Simulation summary

Ti2FeIr2PdTl2 in P-4m2 by DFT-PBEsol (remark: without LO-TO splitting) => top zone-centre optical mode 253 1/cm
titanium monosilicide in No. 65, +1% uniaxial strain along [001] by SG4 (remark: without LO-TO splitting) => top zone-centre optical mode 361 1/cm
HfScP2 in No. 166 by DFT-PBEsol (remark: without LO-TO splitting) => top zone-centre optical mode 362 1/cm
RhAgCs2F6 in No. 225 by PET-MAD-S 1.6 (machine-learned potential) (remark: without LO-TO splitting) => top zone-centre optical mode 482 1/cm
Ni7Pt3Fe2 in No. 12 by DFT-PBEsol (remark: without LO-TO splitting) => top zone-centre optical mode 270 1/cm
PbHg3Te4 in No. 215 by MACE-MPA-0 (machine-learned potential) (remark: without LO-TO splitting) => top zone-centre optical mode 101 1/cm
Sn2MgLu in No. 129 by DFT-HSE06 (remark: without LO-TO splitting) => top zone-centre optical mode 271 1/cm
Al2AgLiSe4 in No. 121 by DFT-PBEsol (remark: without LO-TO splitting) => top zone-centre optical mode 408 1/cm
plutonium(III) oxysulfide in No. 164, +2.4% uniaxial strain along [0001], other dimensions held by optPBE-vdW (remark: without LO-TO splitting) => top zone-centre optical mode 377 1/cm
CrMoC2 in P-6m2 by DFT-HSE06 (remark: without LO-TO splitting) => top zone-centre optical mode 744 1/cm
Hg4CdSeTe4 in No. 44 by DFT-PBEsol (remark: without LO-TO splitting) => top zone-centre optical mode 164 1/cm
In3SrBa2Ge3H3 in No. 146 by MACE-MPA-0 (machine-learned potential) (remark: without LO-TO splitting) => top zone-centre optical mode 942 1/cm
PtRhScLi in No. 216 by DFT-PBEsol (remark: without LO-TO splitting) => top zone-centre optical mode 409 1/cm
FeCoPd6 in P4/mmm by PET-OMat-S (machine-learned potential) (remark: without LO-TO splitting) => top zone-centre optical mode 208 1/cm
AgIn2Cl7 in R-3m by SevenNet-0 (machine-learned potential) (remark: without LO-TO splitting) => top zone-centre optical mode 284 1/cm
Al2PtPdLu4 in No. 25 by PET-OMat-S (machine-learned potential) (remark: without LO-TO splitting) => top zone-centre optical mode 290 1/cm